clean TiN(100) surface, tricarbonyl(1,3-cyclohexadiene)ruthenium adsorbed on a full inhibitor layer of trimethoxy(propyl)silane (bound by Si(nPr)(OMe)3 → SiC5H13O2* + CH3O*; 1.7 per nm²), less one molecule per cell,, cell footprint 1.78 nm² by rev-vdW-DF2//r2SCAN+rVV10 (remark: not checked against measurements) → E_ads of the molecule (negative = bound) -0.64 eV
non-crystalline HfO2 with 6.7 surface OH groups per square nanometer, reaction [C5H7O2]* + Hf(MeCp)2Me2 → Me* + [C5H7O2]Hf(MeCp)2Me* (Hf(MeCp)2Me2 = dimethylbis(methylcyclopentadienyl)hafnium) at a full inhibitor layer of acetylacetone (enol) (bound by Hacac + OH* → C5H7O2* + H2O; 3.3 per nm²), less one molecule per cell,, cell footprint 1.19 nm² by optB88-vdW//r2SCAN+rVV10 (remark: not checked against measurements; one patch of a glass that a learned potential made) → reaction energy to the adsorbed products, relative to the separated reactants 0.19 eV